RPBE//rev-vdW-DF2 run on reaction MoH2Cp2* → MoH2(cyclo[CCHCHCHCH])(Cp)* + H* on Mo(321) precovered with 1.8 (Cp) per nm², A = 1.67 nm² (remark: an adsorbate's ring lies on the surface, and has nearly left its metal; an adsorbed state may be short-lived; it may split as it lands) finished: forward activation barrier from the adsorbed reactant = 0.80 eV
RPBE//rev-vdW-DF2 run on (CH3)3CNH2* dissociation to CH3C(CH2)(CH3)NH2* and H* on Rh(111) with 1.9 preadsorbed methylcyclopentadienyl groups per nm², A = 1.57 nm² (remark: the reactant is unbound in this method, so this means little) finished: forward activation barrier from the adsorbed reactant = 1.17 eV
RPBE//rev-vdW-DF2 run on reaction Zn(C2H5)2* → Zn(C2H5)* + C2H5* on Ir(111) precovered with 1.9 hfac per nm², 1.61 nm² cell, hfac: hexafluoroacetylacetonate (remark: further bonds break past the saddle; the reactant is unbound in this method, so this means little) finished: forward activation barrier from the adsorbed reactant = 0.00 eV
r2SCAN+rVV10//rev-vdW-DF2 run on the reaction SiCl3OCH(CH2N(CH3)2)(CH3)* → SiCl2OCH(CH2N(CH3)2)(CH3)* + Cl* on Ni/Si-terminated NiSi(010) (axes b < a < c) (remark: the same calculation in rev-vdW-DF2 missed its lab check; the surface itself rearranges; it probably has a faster way to split; DFT didn't follow the whole path) finished: forward activation barrier from the adsorbed reactant = 0.70 eV, apparent activation barrier, referenced to the gas-phase reactant = -0.95 eV
r2SCAN+rVV10//rev-vdW-DF2 run on the reaction Si3H8* → SiH3SiH2* + SiH3* on Si-terminated MnP-type RhSi(011) (axes b < a < c) precovered with 12.6 Si per nm², 1.58 nm² cell (remark: the same calculation in rev-vdW-DF2 missed its lab check on clean surfaces' barriers; the search may have missed a lower arrangement of the layer) finished: forward activation barrier from the adsorbed reactant = 0.71 eV, E_TS − E(separately adsorbed products) = 1.91 eV, apparent activation barrier, referenced to the gas-phase reactant = 0.15 eV
optB88-vdW//rev-vdW-DF2 run on bond scission of adsorbed SiF2N(CH3)2 that gives N(CH3)2* and SiF2* on the Si-terminated (110) surface of Mo5Si3 (remark: the same calculation in rev-vdW-DF2 missed its lab check) finished: forward activation barrier from the adsorbed reactant = 0.80 eV
RPBE//rev-vdW-DF2 run on reaction CH3CH2OH* → CH3CHOH* + H* on Ru(0001) precovered with 1.3 DMPD per nm², 1.59 nm² cell, dmpd: 2,4-dimethylpentadienyl (remark: the reactant is unbound in this method, so this means little) finished: forward activation barrier from the adsorbed reactant = 0.87 eV
r2SCAN+rVV10//rev-vdW-DF2 run on bond-breaking step that turns adsorbed CH3C(CH3)NH into adsorbed CH3C(CH2)NH plus hydrogen adatom on Hf/N-terminated HfN(100) (remark: the same calculation in rev-vdW-DF2 missed its lab check; the barrier may be far too high, as the path may not begin at the reactant's lowest pose) finished: forward activation barrier from the adsorbed reactant = 1.19 eV, apparent activation barrier, referenced to the gas-phase reactant = -1.04 eV
r2SCAN+rVV10//rev-vdW-DF2 run on surface reaction Mo(NH3)(CO)6(ads) → Mo(NH3)(CO)5(ads) + CO(ads) on Mo/N-terminated β-Mo2N(001) (remark: the same calculation in rev-vdW-DF2 missed its lab check; the path may rise further; only an estimate, as no saddle converged) finished: forward activation barrier from the adsorbed reactant = 0.01 eV
optB88-vdW//rev-vdW-DF2 run on elementary step AlI3* → AlI2* + I* on the Al termination of Al3Ti(110) at 10.0 nm⁻² Cl precoverage, A = 1.4 nm² (remark: the same calculation in rev-vdW-DF2 missed its lab check on clean surfaces' barriers; the surface itself rearranges; the layer has a lower arrangement that the search missed; may include a further rebuilding of the surface) finished: forward activation barrier from the adsorbed reactant = 1.34 eV
optB88-vdW//rev-vdW-DF2 run on the reaction CH3OH* → CH3* + OH* on Si-terminated HfSi(210) (axes b < c < a) (remark: the same calculation in rev-vdW-DF2 missed its lab check) finished: forward activation barrier from the adsorbed reactant = 1.23 eV, apparent activation barrier, referenced to the gas-phase reactant = 0.03 eV
RPBE//rev-vdW-DF2 run on elementary step AlH2F* → AlH2* + F* on D0₂₃-type ZrAl3(110) with Al termination finished: forward activation barrier from the adsorbed reactant = 0.47 eV, apparent activation barrier, referenced to the gas-phase reactant = -1.14 eV
RPBE//rev-vdW-DF2 run on Si(CH3)3(ads) → Si(CH3)2(ads) + CH3(ads) on η2-phase CuAl(001), Al/Cu-terminated, Miller indices referred to axes b < c < a finished: forward activation barrier from the adsorbed reactant = 1.00 eV
optB88-vdW//rev-vdW-DF2 run on SiClI2* decomposition to SiClI* + I* on the Si termination of C49-TiSi2(021) in the a < c < b cell setting (remark: the same calculation in rev-vdW-DF2 missed its lab check; the surface itself rearranges; an adsorbate has partly split; further bonds break past the saddle) finished: forward activation barrier from the adsorbed reactant = 0.07 eV
optB88-vdW//rev-vdW-DF2 run on Al(C2H5)(dmap)* → Al(C2H5)* + dmap* step on the Al-terminated (10-11) facet of Ni2Al3, dmap: 1-dimethylamino-2-propoxide (remark: the same calculation in rev-vdW-DF2 missed its lab check; DFT didn't follow the whole path) finished: forward activation barrier from the adsorbed reactant = 0.82 eV
rev-vdW-DF2 run on reaction Mo(N(CH3)2)4* → Mo(N(CH3)2)3* + N(CH3)2* on Si-terminated tetragonal MoSi2(112) precovered with 4.8 H per nm², A = 1.65 nm² (remark: this method missed its lab check on clean surfaces' barriers; the saddle has no imaginary mode on a rigid slab; the surface itself rearranges) finished: forward activation barrier from the adsorbed reactant = 0.44 eV
RPBE//rev-vdW-DF2 run on dissociation of adsorbed Pt(cyclo[CCHCHCHCH])(CH3)3 into Pt(CH3)3* and cyclo[CCHCHCHCH]* on Pt(111) (remark: an adsorbate's ring lies on the surface, and has nearly left its metal; a pose with a barely broken bond is lower; the saddle has no imaginary mode on a rigid slab) finished: forward activation barrier from the adsorbed reactant = 0.08 eV
r2SCAN+rVV10//rev-vdW-DF2 run on reaction Ir(C2H4)2(Cp)* → Ir(C2H4)(Cp)* + C2H4* on Si-terminated IrSi(011) (axes b < a < c) (remark: the same calculation in rev-vdW-DF2 missed its lab check; the saddle has no imaginary mode on a rigid slab) finished: forward activation barrier from the adsorbed reactant = 0.90 eV, apparent activation barrier, referenced to the gas-phase reactant = -1.33 eV
RPBE//rev-vdW-DF2 run on reaction Al(iPr-amd)* → Al* + iPr-amd* on Al/Cu-terminated θ-CuAl2(101), iPr-amd: N,N'-diisopropylacetamidinate (remark: the saddle has no imaginary mode on a rigid slab; the surface itself rearranges) finished: forward activation barrier from the adsorbed reactant = 0.82 eV
optB88-vdW//rev-vdW-DF2 run on reaction ScCp2Cl* → Sc(cyclo[CCHCHCHCH])CpCl* + H* on Al/Sc-terminated Al3Sc(111) precovered with 5.4 C2H5 per nm², A = 2.03 nm² (remark: the same calculation in rev-vdW-DF2 missed its lab check on clean surfaces' barriers; the barrier may be too high, as the path starts above the reactants' lowest state) finished: forward activation barrier from the adsorbed reactant = 2.11 eV, apparent activation barrier, referenced to the gas-phase reactant = 1.18 eV
r2SCAN+rVV10//rev-vdW-DF2 run on Si3H8* → SiH3SiH2* + SiH3* on Si-terminated Mo3Si(110) with 3.7 N(CH3)2 nm⁻² preadsorbed, A = 1.35 nm² (remark: the same calculation in rev-vdW-DF2 missed its lab check on clean surfaces' barriers; the layer rearranges into a higher form than its reference, and a lower one may exist; an adsorbate has partly split; the search may have missed a lower arrangement of the layer) finished: forward activation barrier from the adsorbed reactant = 0.34 eV, E_TS − E(separately adsorbed products) = 1.24 eV
rev-vdW-DF2 run on reaction Ni(CH3CH(CH2)NCHCHNCH(CH3)CH3)(iPr-dad)* → Ni(iPr-dad)* + CH3CH(CH2)NCHCHNCH(CH3)CH3* on Al-terminated NiAl(100), iPr-dad: 1,4-diisopropyl-1,4-diazabutadiene (remark: this method missed its lab check; the saddle has no imaginary mode on a rigid slab; DFT didn't follow the whole path) finished: forward activation barrier from the adsorbed reactant = 0.80 eV
RPBE//rev-vdW-DF2 run on cleavage of adsorbed Si2H6 to adsorbed SiH3SiH2 plus adsorbed H on Ru/Si-terminated CsCl-type RuSi(110) precovered to 6.2 CO per nm², A = 0.97 nm² (remark: an adsorbate has partly split; an adsorbed state may be short-lived; it may split as it lands; the saddle has no imaginary mode on a rigid slab; the reactant is unbound in this method, so this means little; the top lies below the separated reactants or products) finished: forward activation barrier from the adsorbed reactant = -0.32 eV
rev-vdW-DF2 run on the reaction CHOH* → HCO* + H* on N-terminated ε-TaN(10-11) (remark: this method missed its lab check) finished: forward activation barrier from the adsorbed reactant = 0.49 eV
RPBE//rev-vdW-DF2 run on SiHCl3* → SiHCl2* + Cl* on tetragonal WSi2(112), Si-terminated, 4.8 CH3 nm⁻² precoverage, A = 1.24 nm² (remark: the barrier may be too high, as the path starts above the reactants' lowest state; the layer rearranges into a higher form than its reference, and a lower one may exist; the reactant is unbound in this method, so this means little) finished: forward activation barrier from the adsorbed reactant = 2.62 eV
r2SCAN+rVV10//rev-vdW-DF2 run on the reaction Al(CH3)Cl2* → AlCl2* + CH3* on Al/Ru-terminated RuAl(110) (remark: the same calculation in rev-vdW-DF2 missed its lab check; the slab's lower magnetic state isn't used) finished: forward activation barrier from the adsorbed reactant = 0.30 eV, apparent activation barrier, referenced to the gas-phase reactant = -2.12 eV
r2SCAN+rVV10//rev-vdW-DF2 run on elementary step SiH2I2* → SiH2I* + I* on the Si termination of NbSi2(10-12) at 6.5 nm⁻² Br precoverage, A = 1.53 nm² (remark: the same calculation in rev-vdW-DF2 missed its lab check on clean surfaces' barriers; the surface itself rearranges; the layer rearranges into a higher form than its reference, and a lower one may exist; the barrier may be too low, as DFT didn't follow the whole path) finished: forward activation barrier from the adsorbed reactant = 1.82 eV, E_TS − E(separately adsorbed products) = 1.31 eV, apparent activation barrier, referenced to the gas-phase reactant = 1.33 eV
r2SCAN+rVV10//rev-vdW-DF2 run on splitting of COOH* into CO* + OH* on the mixed silicon/titanium-terminated Ti5Si3(0001) surface (remark: the same calculation in rev-vdW-DF2 missed its lab check; run without spin, with rev-vdW-DF2's change with spin added; the program warned about an electronic state) finished: forward activation barrier from the adsorbed reactant = 0.10 eV
rev-vdW-DF2 run on reaction Co(tmeda)Cl2* → Co(CH3N(CH3)CH2CHN(CH3)CH3)Cl2* + H* on Si-terminated CoSi2(111) precovered with 5.4 CH3 per nm², 1.49 nm² cell, tmeda: tetramethylethylenediamine (remark: this method missed its lab check on clean surfaces' barriers; the surface itself rearranges; only an estimate, as no saddle converged) finished: forward activation barrier from the adsorbed reactant = 1.02 eV
rev-vdW-DF2 run on the reaction H2* → 2 H* on Si-terminated NiSi2(111) precovered with 7.8 H per nm², 1.15 nm² cell (remark: this method missed its lab check on clean surfaces' barriers; DFT didn't follow the whole path) finished: forward activation barrier from the adsorbed reactant = 1.05 eV, E_TS − E(separately adsorbed products) = 0.83 eV, apparent activation barrier, referenced to the gas-phase reactant = 1.00 eV, ΔE_a,app (covered − clean), with gas-phase reference states = 0.25 eV
rev-vdW-DF2 run on dissociation of Si2Cl6* into SiCl2SiCl3* and Cl* on the Si-terminated TaSi2(10-12) surface precovered with 11.8 Si atoms/nm², A = 1.53 nm² (remark: this method missed its lab check on clean surfaces' barriers) finished: forward activation barrier from the adsorbed reactant = 0.64 eV, apparent activation barrier, referenced to the gas-phase reactant = -0.04 eV, ΔE_a,app (covered − clean), with gas-phase reference states = 0.17 eV